harmonic transition-state theory on RPBE//rev-vdW-DF2 predicts that the reaction cyclo[CH(SiCl)CHCHCHCH]* → cyclo[CH(Si)CHCHCHCH]* + Cl* on Mo/Si-terminated tetragonal MoSi2(110) (remark: the saddle is mainly another motion than the bond's breaking) has a log10(kf/s⁻¹) at 200 °C of 8.2, a log10(kf/s⁻¹) at 300 °C of 9.2, a log10(kf/s⁻¹) at 400 °C of 9.9 and a log10(k_rev/s⁻¹) at 300 °C, per site at unit coverages of 7.7.
r2SCAN gives interstitially incorporated Ag in amorphous TaB₂ (largest-void insertion with ionic relaxation, mean of the per-site values) (remark: this method missed its lab check; a learned potential made the glass; other atoms move most in some hops; single hops understate the barrier to diffusion) a migration barrier of the lowest-energy single hop, relative to its starting site of 2.25 eV and a solution energy at the transition state of the lowest-barrier hop (bulk Ag reference) of 5.18 eV.
r2SCAN gives TiN (Fm3̄m) (under uniaxial strain perpendicular to (110), in-plane lattice parameters fixed) (remark: run without spin, though a magnetic state lies lower at the highest stress) a stiffness of the softest long-wavelength acoustic mode at a tensile strain of 6% of 146.0 GPa.
r²SCAN ΔSCF on r²SCAN+rVV10 geometries gives a surface O atom (bonded to H and Si, and to Ti of the adsorbate; 0.1 Å above the adsorbate-free surface's top heavy atom; one of 2 alike) beside intact adsorbed TiF4 on (101) surface of α-cristobalite SiO₂ with a single-silanol density of 4.9 nm⁻² (coverage 0.61 × 10¹⁴ cm⁻²) (remark: its lab check passed, but had no case like this) an O 1s core-electron binding energy (CEBE) from the adsorbate-free substrate's vacuum level on a scale anchored to one measured line of 539.49 eV, an O 1s CLS relative to the substrate component of 1.51 eV, an O 1s XPS shift due to initial-state effects, measured from the substrate's own peak of 1.01 eV and a final-state (screening) contribution to the O 1s binding energy shift from the substrate line of 0.50 eV.
r²SCAN on r²SCAN+rVV10 geometries predicts that a Hf atom (in C6H18HfN3; bonded to 3 N, and to 2 O of the surface) of the adsorbed product of the step O-H* + Hf(NMe2)4 → O-Hf(NMe2)3* + HNMe2 on hydroxylated wurtzite ZnO(0001) surface with 5.6 OH per nm² in bridge sites (coverage 0.92 × 10¹⁴ cm⁻²) (remark: the slab has an unscreened polarization field; the product may have lower forms) has a ground-state QTAIM charge of Hf of 2.44 e, a Q_Bader of Hf (final state, incl. core-hole charge) of 2.52 e and a gain in QTAIM electron population of the adsorbate due to the core hole (exaggerates the charge transfer) of 0.44.
rev-vdW-DF2 gives the reaction SiF* → F* + Si* on Ru/Si-terminated CsCl-type RuSi(110) (remark: this method missed its lab check) an activation energy from the adsorbed reactant of 1.04 eV.
r2SCAN predicts that polar o-HfO₂ co-doped on the cation sublattice with Gd (12.5%) and Nb (12.5%) (cell and ions relaxed to zero stress, single Hf₂₄Gd₄Nb₄O₆₄ SQS cell) (remark: not checked against measurements) has a bulk modulus (Voigt–Reuss–Hill average) of 183 GPa and a shear modulus (Voigt–Reuss–Hill average) of 101 GPa.
PBEsol ΔSCF on r²SCAN+rVV10 geometries predicts that a C atom (in C9H24HfN3; bonded to 3 H and C; 3.2 Å above the adsorbate-free surface's top heavy atom; one of 2 alike) of the adsorbed product of the step Hf(NEtMe)4 → Hf(NEtMe)3* + NEtMe* on Al₂O₃(0001) (α phase, clean surface) (coverage 0.73 × 10¹⁴ cm⁻²) (remark: its lab check passed, but had no case like this; the product may have lower forms) has a C 1s core-electron binding energy (CEBE) from the adsorbate-free substrate's vacuum level on a scale anchored to one measured line of 289.72 eV.